At the LAK with a full core hole on r²SCAN geometries level, an O atom (neighbours Zn at 1.99 Å (which has 3 O), Ga at 1.99 Å (5 O), Ga at 2.05 Å (5 O), In at 2.20 Å (6 O); 2.74 Å from the defect) at an O vacancy (charge 0; the missing O was bonded to 1 Ga and 2 Zn; nearest metals Ga at 1.5 Å, Zn at 1.7 Å, Zn at 1.9 Å, Ga at 2.7 Å and Ga at 2.7 Å) in amorphous InGaZnO<sub>4</sub> generated with a cooling rate of 270 K/ps (1 eV smearing, energy calibration from the experimental ZnO peak position) (remark: such values missed their lab check; a learned potential made the glass; includes a lasting rearrangement of the glass) shows an oxygen K-edge XAS onset (0.25 Mb cross-section threshold) of 532.67 eV, a center of mass of the O K-edge XAS spectrum between 528 and 548 eV of 538.23 eV, an O K-edge XAS peak position (1st of 4 peaks) of 535.0 eV, an E<sub>peak</sub> (O K-edge XAS, 2nd of 4 peaks) of 538.9 eV, an energy of the 3rd of 4 peaks in the O K-edge XAS spectrum of 542.1 eV and an oxygen K-edge absorption peak energy (4th of 4 peaks) of 545.2 eV.